- substrate-free Hf0.5Zr0.5O2 film 3 cation layers thick, cut parallel to the (-111) plane of the monoclinic P21/c crystal, Hf/Zr alternating plane by plane, after adsorption of 4 H2O per side per 44 Å² cell: PBEsol on r²SCAN+rVV10 geometries (remark: not checked against measurements) relative energy ΔE taking the bulk m-phase (P21/c) and isolated H2O at 0 K as zero -234.3 meV per cation
- orthorhombic LiRh3 [No. 44], at the r2SCAN equilibrium geometry, lattice constants ordered a < c < b: r2SCAN a-axis ρ₀λ figure of merit in the constant-mean-free-path approximation 4.65 ×10⁻¹⁶ Ω m², ρλ along the b axis at constant λ 9.92 ×10⁻¹⁶ Ω m², (ρ₀λ)_c, constant mean free path 6.87 ×10⁻¹⁶ Ω m², ratio λ/⟨σ⟩ of mean free path to direction-averaged conductivity (constant λ) 6.50 ×10⁻¹⁶ Ω m²
- parallel bilayer of HfS2 on H-MoTe2 midway between AbA BcA and AbA CaB stacking, site order bottom to top, uppercase = anion, coherently strained layers: HSE06-D3(BJ) on r²SCAN+rVV10 geometries (remark: not checked against measurements) potential step (top vacuum minus bottom vacuum) -34.8 mV
- the aqueous reaction H2O + InCl2(AsH2)(H2O) → AsH3 + InCl2(OH)(H2O), undissociated molecules at 1 mol/L in pure water, no explicit solvent: DLPNO-CCSD(T)/CBS//B3LYP-D4 plus ωB97M-V/SMD solvation (remark: checked against only a few measurements) free energy of reaction ΔGr (T = 25 °C) 49.0 kJ mol⁻¹
- amorphous Si3N4 with 4.3 NH2 and 4.3 NH per nm², with adsorbed SiF4, coverage 0.86 per nm², reacted: split into SiF3 (on N) and F (on Si), 1 Si-F bond opened: RPBE-D3//r²SCAN+rVV10 (remark: not checked against measurements; one small patch, and a learned potential made the glass; the surface is metastable, as it has a lower form; other products may be lower) reactive chemisorption energy, gas-phase reference (negative = exothermic) -1.07 eV
- reaction Ni(EtCp)2(g) + 6 SiH2Cl2(g) → NiSi2(s) + 2 cyclo[C(CCH2)CHCHCHCH](g) + 4 SiHCl3(g) + 7 H2(g): rev-vdW-DF2 (remark: this method missed its lab check, putting depositions too far uphill) ZPE-uncorrected reaction energy (electronic energies only) 3.67 eV, reaction free energy at 200 °C with each gas at 1 bar -0.58 eV, reaction free energy at 300 °C with each gas at 1 bar -1.28 eV, reaction free energy at 400 °C with each gas at 1 bar -1.99 eV
- gas-phase reaction Al(CH3)F2 → AlF + CH3F: RPBE//PBE0-D3(BJ) (remark: the same calculation in ωB97M-V missed its lab check on main-group barriers) transition-state enthalpy relative to reactants at 298 K, one step 385.2 kJ mol⁻¹
- [Ir(H2O)6]3+ = [Ir(OH)(H2O)5]2+ + H+ (aqueous): DLPNO-CCSD(T)/CBS//B3LYP-D4 plus ωB97M-V/SMD solvation with no outer waters and a literature proton hydration energy (remark: the same calculation in ωB97M-V/SMD missed its lab check; the method's mean absolute error on like measurements is 4.4 log units) pKa value at 25 °C -3.0
- gaseous InClI⁻, singlet, anion of: chloroiodoindium: ωB97X-D3(BJ) In–Cl separation 2.523 Å, In–I separation 2.872 Å, Cl–In–I valence angle 98 °
- elementary step cyclo[CH2CH2CH2CHCH]_ads → cyclo[CH2CH2CHCHCH]_ads + H_ads at the Al-terminated Al3Ti(110) surface: r²SCAN+rVV10//rev-vdW-DF2 (remark: not checked against measurements) ΔE of reaction with adsorbates at infinite separation 0.26 eV
- S_Hf in free-standing monolayer 1T-HfS2: dielectric-dependent range-separated hybrid r²SCAN (remark: one charge is never the lowest in HSE06 (negative U); a charge is only barely stable; such values missed their lab check) ε(0/-) − Ev 2.27 eV, Ec − ε(0/-) 0.79 eV, CTL (0/-1) w.r.t. vacuum -5.23 eV, ε(-/2-) − Ev 2.33 eV, Ec − ε(-/2-) 0.73 eV, CTL (-1/-2) w.r.t. vacuum -5.17 eV
- OH-terminated m-HfO2(-111) (terminal OH: 2.3 nm⁻², bridging OH: 2.3 nm⁻²), O atom (in C2H6HfO2; bonded to C and Hf) of the adsorbed product of the step O-H* + O-Hf(OMe)3* → (O)2Hf(OMe)2* + MeOH (earlier: Hf(OMe)4 monomer binds at O-H and loses OMe as MeOH), surface coverage 0.76 nm⁻²: r²SCAN+rVV10 (remark: the product may have lower forms) O–C bond length 1.40 Å, O–Hf bond length 1.91 Å, height h above the top non-H atom of the adsorbate-free slab 2.3 Å
- zincblende Ge0.5Si0.5 [No. 216], vanadium atom occupying a silicon lattice site, modeled as ordered, net defect charge -1 e, N↑ − N↓ = 2: HSE06 (remark: from a small supercell, whose images affect the defect strongly) V–Ge distance to the 4 nearest Ge neighbors 2.46 Å, V–Ge bond-stretching force constant (4 nearest Ge neighbours) 8.2 eV/Å²
- isolated neutral Ni–Re atom pair, lowest-energy state found, with respect to the isolated atoms: scalar-relativistic Hartree-Fock (remark: not checked against measurements; lacks spin-orbit coupling, which matters here) V(r = 1 Å) 143.9 eV, V(r = 1.1 Å) 89.03 eV, V(r = 1.2 Å) 56.65 eV, V(r = 1.3 Å) 37.46 eV, V(r = 1.4 Å) 25.67 eV, V(r = 1.5 Å) 18.12 eV
- interstitial O in a non-crystalline In-Ga-Zn mixed oxide (In:Ga:Zn = 2:1:3 by moles of metal), at a site where it rests at charge 0 as a peroxide ion, with O bonded to Ga at 1.91 Å, In at 2.38 Å, and O bonded to Zn at 2.01 Å, Zn at 2.02 Å, Zn at 2.15 Å: HSE06 (remark: a learned potential made the glass; not checked against measurements, and a related check on crystals missed; a single hole may be bound too weakly; one site in one model; includes a lasting rearrangement of the glass) Ec − ε(0/-) 0.17 eV, Ec − ε(-/2-) 1.38 eV, ε(0/-) − Ev 1.94 eV, ε(-/2-) − Ev 0.73 eV
- the gas-phase dissociative ionization e⁻ + TMCTS → C3H13O4Si4 (SMILES C[SiH]1O[SiH]O[SiH](C)O[SiH](C)O1) + CH3⁺ + 2 e⁻, parent molecule: 2,4,6,8-tetramethylcyclotetrasiloxane: r²SCAN-D4//ωB97X-D3(BJ) (remark: not checked against measurements) 0 K thermochemical limit for the reaction 13.89 eV
- H-capped Si(111) (one H per first-layer Si) functionalized with 2.6 Cl per nm² by displacement of H, recoil ejection of SiCl from the surface, whole SiCl group kicked along the outward surface normal, 3 Si–Si bonds to the surface, group's Si atom 2.08 Å below the topmost atom, 1.15 nm² cell, 0 K: r²SCAN+rVV10 on r²SCAN geometries (remark: the same calculation in r2SCAN missed its lab check on differences between elements' cohesive energies) frozen-fragment dissociation energy for loss of neutral SiCl 6.53 eV
- the reaction SiBrCl* → SiBr* + Cl* on Si-terminated tetragonal WSi2(112): rev-vdW-DF2 (remark: not checked against measurements) ΔE of reaction with adsorbates at infinite separation -0.28 eV
- C_N at the 180° (10-10) domain wall in wurtzite AlN, zigzag inversion domain boundary IDB*, -2% biaxial strain in the basal plane, charge state -1, one defect per 92 Å² of wall area, wall kept planar as it moves: LDA on r²SCAN+rVV10 geometries (remark: not checked against measurements) activation energy for motion of an equal area of pristine domain wall 3.702 eV
- bare (111) face of copper, inhibitor layer of aniline (bound by aniline → C6H6N* + ½ H2), 1.48 nm² supercell, coverage of 0.7 molecules/nm²: r²SCAN+rVV10 mean N-Cu bond length to the surface 2.02 Å, mean net Bader charge of the largest adsorbed fragment per molecule -0.45 e, Δμ per cell vs. the uninhibited surface (positive for positive end outward) 0.52 e Å
- amorphous In-Ga-Zn-O (In:Ga:Zn = 2:1:1), O atom (bonded to 2 In, 1 Ga and 1 Zn; to 1 In, 1 Ga and 1 Zn without the defect; 2.95 Å from the defect) at an O vacancy holding one H (charge -1; as H on metal; the missing O was bonded to 1 In, 1 Ga and 2 Zn; nearest metals In at 1.8 Å, Zn at 2.0 Å, Zn at 2.3 Å, Ga at 2.7 Å and Ga at 3.5 Å): r2SCAN (remark: not checked against measurements; a learned potential made the glass; it may ionize in a larger cell; metals trap two of the electrons, and in HSE06 such forms are almost never as stable as charge +1; without the cell's charged background, about 0.2 eV higher per unit of positive charge; with the core hole its sign may differ) O 1s BE shift (initial state only) vs. mean O BE of the defect-free film -0.03 eV, O 1s BE shift (initial state only, same atom, defective minus pristine) 0.10 eV
- N_O defect in a-In-Ga-Zn-O with a cation ratio of In:Ga:Zn = 2:3:1, O site, first coordination shell in the undefected structure: 2 Ga (1.84, 1.87 Å) + 1 In (2.07 Å): HSE06 (relaxed in HSE06) (remark: a learned potential made the glass; not checked against measurements, and a related check on crystals missed; one site in one model; the glass itself moved as HSE06 relaxed it) ΔE for filling V_O with ½N2 (q = 0 → -1, EF = E_CBM, negative if favorable) 0.23 eV, ΔE for filling V_O with ½N2 (q = +2 → -1, EF = E_CBM, negative if favorable) -1.47 eV
- Pca2₁ HfO2 with 6.25% Ti on the cation sites, one Hf30Ti2O64 quasi-random supercell as a single-domain (111) film, equibiaxial strain of +1%, Voigt axes set with 1 on the long axis and 3 on the polarization vector counted from the fluorite structure: LDA (remark: not checked against measurements) elastic stiffness coefficient c11 (Voigt notation) 371 GPa, elastic stiffness coefficient c22 (Voigt notation) 401 GPa, elastic stiffness coefficient c33 (Voigt notation) 393 GPa, elastic stiffness coefficient c23 (Voigt notation) 127 GPa, elastic stiffness coefficient c13 (Voigt notation) 106 GPa, elastic stiffness coefficient c12 (Voigt notation) 139 GPa
- HfF4 (100) surface, reaction Hf* + 4 F* + CO(g) → Hf vacancy + HfF4(CO)(g) at a top Hf atom (originally bonded to 6 F), cell area 1.52 nm²: r²SCAN+rVV10 (remark: not checked against measurements) overall ΔE per removed atom 3.28 eV
- HF2⁻-induced rupture of the Si–O linkage of Si(OH)2F-OH in aqueous medium, associative attack at 1 molar etchant, with 3 more water molecules included explicitly: r²SCAN-D4/SMD//B3LYP-D4 (remark: this method missed its lab check; the change with temperature is unreliable) common logarithm of the transition-state theory (TST) rate per bond per second in 1 molar etchant at 80 °C 8.3
- CH2CHCH* -> CHCHCH* + H* on RhSi(011) with the MnP structure, Si-terminated, in the b < a < c setting: rev-vdW-DF2 r(C···H) of the scissile bond in the transition structure 1.50 Å, absolute value of the transition-state imaginary frequency, frozen slab 807 cm⁻¹, net adsorbate charge at the transition state from Bader analysis -1.27 e, zero-point vibrational energy correction to the forward reaction barrier -0.18 eV
- amorphous Al2O3 with 7.2 OH per nm², reaction BCl3 → BCl2* + Cl*, 1.11 nm² cell, gas at 10 Pa: transition-state theory on HSE06-D3(BJ)//r²SCAN+rVV10 (remark: r2SCAN+rVV10 missed its lab check on sticking probabilities; includes a surface proton's move; one patch of a glass that a learned potential made; other bonds change too; the slab has a lower form) log10 k_fwd (k_fwd in s⁻¹, adsorbed reactant) at 250 °C 8.3
- BCl3 + CH3OH → BCl2OCH3 + HCl (gas-phase protonolysis): r²SCAN-D4//ωB97X-D3(BJ) enthalpy change of the reaction at 298 K -66.9 kJ mol⁻¹
- carbon-doped oxide (SiCOH) with one CH3 for every three Si (amorphous Si30C10O55H30 model), reaction Si-CH3 + H2 → Si-H + CH4 of one molecule with one Si-CH3 bond, single site chosen for a low-energy transition state: bond length 1.84 Å, Si under attack with 3 O and 1 C neighbors, departing C with 3 H and 1 Si neighbors and angles to the bond of 109°, 110° and 115°: r²SCAN+rVV10 (remark: the glass is a bond-switching model) ΔZPE of the pre-reaction complex (vs. free molecule + bare glass) 0.04 eV, ZPE correction to the reaction energy (relative to the free gas and the empty glass, by-product removed to the gas phase) 0.18 eV
- reaction 10/3 Al3Ti(s) + TiCl4(g) → 13/3 TiAl2(s) + 2/3 [AlCl3]2(g): optB88-vdW//rev-vdW-DF2 (remark: this method missed its lab check, putting depositions too far uphill) ZPE-uncorrected reaction energy (electronic energies only) -0.54 eV, reaction free energy at 200 °C with each gas at 1 bar -0.25 eV, reaction free energy at 300 °C with each gas at 1 bar -0.20 eV, reaction free energy at 400 °C with each gas at 1 bar -0.15 eV
- bare W(110) surface relative to amorphous HfO2 with 6.7 OH nm⁻², initial uptake of tetrakis(dimethylamido)hafnium after the inhibitor trimethoxy(phenyl)silane (100 Pa; a layer with a one-molecule gap in each cell wherever it stays), precursor pressure at the surface 10 Pa: transition-state theory on optB88-vdW//r²SCAN+rVV10 (no better than guessing on published processes) (remark: r2SCAN+rVV10 missed its lab check on sticking probabilities; first steps on ideal surfaces, not a film's selectivity; one patch of a glass that a learned potential made; the limits are for a further step that takes 1 s or no time; this approach missed its lab check on selectivity; uptake on HfO2 is rough; uptake on W(110) may be too high) lower bound on the base-10 logarithm of the uptake rate on W(110) relative to HfO2 at 150 °C 4.2, maximum log10 ratio of uptake rates, W(110) over HfO2, at 150 °C (upper bound) 5.5
- Ti(0001) slab with a single Al-for-Ti substitution at 4.5 Å depth: BEEF-vdW on rescaled rev-vdW-DF2 geometries (remark: the same calculation in rev-vdW-DF2 missed its lab check on pure metals; magnetic, but relaxed without spin) substitution energy of Al for Ti relative to bulk Al and bulk Ti -0.99 eV